DFT results

Crystal, Symmetry, System, measured, Theory, Remark, Surface energy [J m⁻²]
(101̄0) ScGaN₂ surface, "R3̄m, no. 166", 5.4-Å-thick slab, -, SevenNet-0 (machine-learned potential), -, 1.18
(110) rock-salt CsF surface, "Fm3̄m, no. 225", 6.3-Å-thick slab, -, SevenNet-0+D3(BJ) (machine-learned potential), -, 0.41
(0001) hexagonal Na₃Sb surface, "P6₃/mmc, no. 194", 9.5-Å-thick slab, -, DFT (PBE), doubtful: it includes the strain energy of another functional's geometry, 0.25
periclase (MgO), -, "(001) face, 8.5-Å-thick slab", "surface energy = 1.2 J/m² ((001) face, extrapolated to 0 K, cleavage or contact angle)", DFT (PBE), -, 0.89
(112̄0) Cd₂SeTe surface, "P3m1, no. 156", 9.1-Å-thick slab, -, PET-MAD-S 1.6 (machine-learned potential), -, 0.25
(110) L21 CrCo₂Al surface, -, 8.0-Å-thick slab, -, WC, doubtful: it includes the strain energy of another functional's geometry, 2.66
(112̄0) Ga₂NP surface, "P3m1, no. 156", 5.3-Å-thick slab, -, r²SCAN+D4, -, 0.85
(010) Ge₂BiSbTe₅ surface, "Cm, no. 8", 9.2-Å-thick slab, -, PET-OMat-S (machine-learned potential), -, 0.14
(112̄0) BaZrPI surface, "R3m, no. 160", 4.1-Å-thick slab, -, DFT (PBE), doubtful: it includes the strain energy of another functional's geometry, 0.53
(001) C54 TiSi₂ surface, "Fddd, no. 70", 8.6-Å-thick slab, -, WC, doubtful: it includes the strain energy of another functional's geometry, 2.12
(0001) C40 CrSi₂ surface, "P6₂22, no. 180", 10.6-Å-thick slab, -, r2SCAN meta-GGA, doubtful: it includes the strain energy of another functional's geometry, 2.01
(100) AuCuAl₄ surface, "I422, no. 97", 12.3-Å-thick slab, -, PET-OMAD-S (machine-learned potential), -, 1.23
(010) ScInN₂ surface, "Pmmn, no. 59", 9.1-Å-thick slab, -, DFT-LDA, doubtful: it includes the strain energy of another functional's geometry, 1.21
(010) BiSb₃SeTe₅ surface, "Cm, no. 8", 6.4-Å-thick slab, -, DFT (PBEsol), -, 0.39
(001) KF surface, "Fm3̄m, no. 225", 10.8-Å-thick slab, -, r2SCAN meta-GGA, doubtful: it includes the strain energy of another functional's geometry, 0.23
TaNb3V2C6, C2/m, "(100) surface, 13.8 Å film", -, r2SCAN meta-GGA, doubtful: it includes the strain energy of another functional's geometry, 3.13
Hf3Zr, P-6m2, "(11-20) surface, 6.4 Å film", -, DFT (PBE), -, 1.80
B20 CoGe, P213, "(001) surface, 9.2 Å film", -, DFT (PBEsol), -, 1.60
(100) AgCuIn₄ surface, "I422, no. 97", 13.7-Å-thick slab, -, vdW-DF-cx, doubtful: it includes the strain energy of another functional's geometry, 0.83
Cu, Fm-3m, "(110) surface, 19.3 Å film", "Cu (Fm-3m): mean surface energy = 1.7 J/m² (approximate, solid-vapour)", MEAM (force field), -, 1.41
(010) TaW surface, "Cmm2, no. 35", 4.6-Å-thick slab, -, EAM (force field), -, 2.24
(112̄0) MgZnO₂ surface, "P3m1, no. 156", 6.6-Å-thick slab, -, PBE+D3, doubtful: it includes the strain energy of another functional's geometry, 1.56
Ta2O5, Pmmn, "(010) surface, 6.5 Å film", -, PET-MAD-S 1.6 (machine-learned potential), -, 0.81
(112̄0) SrZn₂Sb₂ surface, "P3̄m1, no. 164", 9.1-Å-thick slab, -, PET-OMat-S (machine-learned potential), -, 0.37
SrCu2N2, P2/m, "(110) surface, 10.0 Å film", -, MACE-MPA-0 (machine-learned potential), -, 0.17
Mg2AgZn, Fm-3m, "(110) surface, 7.0 Å film", -, DFT (PBE), -, 0.75
LaSi2NbO8, I-4m2, "(100) surface, 6.9 Å film", -, WC, doubtful: it includes the strain energy of another functional's geometry, 0.58
(100) IrNiGe₂ surface, "Pmn2₁, no. 31", 7.2-Å-thick slab, -, MACE-MPA-0 (machine-learned potential), -, 1.37
RuNiSi4, P4/mmm, "(101) surface, 9.6 Å film", -, PET-MAD-S 1.6 (machine-learned potential), -, 1.20
(110) TiMoN surface, "I4₁md, no. 109", 5.9-Å-thick slab, -, optB88-vdW, doubtful: it includes the strain energy of another functional's geometry, 2.92
(112̄0) Ti₂InC surface, "P6₃/mmc, no. 194", 4.7-Å-thick slab, -, PET-MAD-S 1.6 (machine-learned potential), -, 2.32
(110) Au surface, "Fm3̄m, no. 225", 13.3-Å-thick slab, Au (Fm-3m): mean surface energy = 1.4 J/m² (solid-vapor), PET-OMAD-S (machine-learned potential), -, 1.22